Relaxed structures from a DFT study of Mg on Hf's site next to Ta on Hf's site in HfO2 (P21/c)

They can include metastable forms, forms that only their symmetry keeps from distorting, and reference structures, such as a clean host or a free molecule. Many lattices were held, and may come from another functional. Learned potentials proposed many of the starting structures, and made any amorphous part.

A supercell with the defect (46 Hf, 1 Mg, 96 O and 1 Ta atoms, net moment 1 μB), relaxed in HSE06:
144
Lattice="-4.2489 10.3633 -5.2169 4.2489 10.3633 5.2169 11.0918 -5.1816 -5.2374" pbc="T T T"
Mg 7.714 5.229 -8.853
O 6.164 6.546 -7.883
O 6.604 3.801 -7.708
O 6.711 8.965 -7.675
O 8.478 0.887 -7.055
O 8.494 11.234 -7.06
O 3.364 6.054 -7.042
O 8.478 6.163 -6.981
Hf 5.097 4.962 -6.788
Hf 5.1 10.123 -6.754
Ta 7.317 7.495 -6.35
Hf 7.289 2.379 -6.326
Hf 2.193 7.548 -6.308
O 9.012 -1.698 -6.027
O 3.903 3.465 -6.021
O 8.998 3.491 -6.022
O -1.204 8.645 -6.021
O 3.909 8.647 -6.018
O 8.935 8.635 -6.044
O 10.811 -3.845 -5.429
O 10.85 1.252 -5.353
O 10.846 6.44 -5.355
O 5.797 6.467 -5.381
O 10.845 11.599 -5.356
O 5.743 1.259 -5.346
O 0.64 6.434 -5.341
O 0.611 11.631 -5.333
O 5.739 11.604 -5.344
O 6.204 3.942 -5.106
O 1.105 9.116 -5.108
O 6.245 9.077 -5.129
O 8.014 6.92 -4.478
O 8.053 1.717 -4.429
O 2.958 6.886 -4.432
O -2.157 12.014 -4.4
O 2.927 12.083 -4.431
O 8.056 12.071 -4.444
Hf 9.801 -2.441 -4.151
Hf 9.762 2.806 -4.154
Hf 9.759 7.977 -4.151
Hf 9.782 13.193 -4.158
Hf 4.648 2.804 -4.147
Hf -0.492 8.023 -4.124
Hf 4.658 7.997 -4.146
Hf -0.371 13.21 -4.135
Hf 4.649 13.169 -4.144
Hf 6.904 0.203 -3.702
Hf 11.991 0.216 -3.718
Hf 1.753 5.41 -3.705
Hf 6.87 5.386 -3.698
Hf 11.988 5.39 -3.711
Hf 1.762 10.572 -3.692
Hf 6.885 10.579 -3.712
Hf 11.973 10.582 -3.719
Hf 6.868 15.762 -3.704
O 8.638 -0.883 -3.417
O 3.461 4.295 -3.403
O 8.586 4.315 -3.425
O -1.599 9.504 -3.379
O 3.483 9.491 -3.419
O 8.589 9.476 -3.422
O 3.475 14.677 -3.42
O 8.574 14.673 -3.427
O 5.309 6.509 -2.751
O 10.406 6.51 -2.75
O 5.326 1.327 -2.732
O 10.434 1.309 -2.744
O 0.192 6.528 -2.727
O 0.21 11.719 -2.725
O 5.312 11.696 -2.74
O 10.417 11.676 -2.749
O 5.302 16.883 -2.736
O 5.793 -1.338 -2.504
O 5.782 3.846 -2.501
O 10.885 3.835 -2.516
O 0.652 3.854 -2.501
O 0.702 9.043 -2.482
O 5.786 9.025 -2.509
O 10.899 9.019 -2.519
O 0.677 14.224 -2.503
O 5.777 14.21 -2.502
O 2.498 0.882 -1.766
O 7.633 0.858 -1.816
O 2.503 6.06 -1.824
O 7.627 6.068 -1.835
O 12.719 6.055 -1.837
O 2.513 11.24 -1.816
O 7.619 11.236 -1.828
O 2.499 16.431 -1.817
Hf -0.91 10.14 -1.55
Hf 4.222 -0.221 -1.527
Hf -0.917 4.971 -1.525
Hf 4.203 4.959 -1.536
Hf 9.338 4.966 -1.54
Hf 4.226 10.149 -1.534
Hf 9.339 10.15 -1.545
Hf -0.905 15.323 -1.527
Hf 4.214 15.339 -1.532
Hf 1.276 2.385 -1.129
Hf 6.455 2.363 -1.105
Hf 11.559 2.37 -1.093
Hf 1.325 7.559 -1.09
Hf 6.445 7.559 -1.097
Hf 11.566 7.557 -1.099
Hf 1.326 12.726 -1.085
Hf 6.446 12.74 -1.094
Hf 1.304 17.949 -1.067
O 3.033 3.467 -0.773
O 8.157 3.461 -0.819
O 13.236 3.482 -0.818
O 3.046 8.646 -0.8
O 8.157 8.654 -0.807
O 3.029 13.837 -0.805
O 4.882 6.44 -0.127
O 9.991 6.44 -0.131
O 4.877 11.62 -0.132
O 0.263 3.914 0.135
O 5.371 3.936 0.108
O 10.457 3.921 0.102
O 0.233 9.098 0.11
O 5.357 9.111 0.105
O 10.472 9.11 0.101
O 0.19 14.277 0.097
O 5.344 14.287 0.108
O 0.199 19.45 0.076
O 2.082 6.872 0.788
O 7.192 6.911 0.786
O 12.302 6.893 0.782
O 2.068 12.076 0.789
O 7.183 12.075 0.797
O 2.057 17.268 0.8
Hf 3.784 7.995 1.08
Hf 8.909 7.999 1.072
Hf 3.779 13.176 1.066
Hf 6.024 5.427 1.529
Hf 6.006 10.573 1.518
O 2.584 4.229 1.819
O 2.607 9.484 1.812
O 7.727 9.498 1.812
O 2.597 14.67 1.804
O 4.423 6.51 2.492
O 4.457 11.702 2.462
O 4.924 9.036 2.705
Hf 3.366 10.154 3.72
